Computed values

HSE06 run on zinc-blende AlAs [F-43m], Fe on Al's site, neutral, 5 unpaired electrons finished: d(Fe–As) for the 4 closest As atoms = 2.45 angstrom, Fe–As bond-stretching force constant (4 nearest As neighbours) = 5.4 eV/Å²